DFT results

Within r2SCAN, BaTa$_{6}$O$_{16}$ (space group No. 38) is found to have a gap slope with pressure of 12.4 meV/GPa, a calculated gap slope with log volume of -2.56 eV, a calculated least direct gap slope with log volume of -3.62 eV and a hydrostatic bulk modulus of 206 GPa.